Calculated properties

With SevenNet-l3i5 (machine-learned potential), we obtain for rhombohedral TiZrMg2O6 (R3) (1 + 1 superlattice) a cell volume per atom of 11.2 Å3/atom.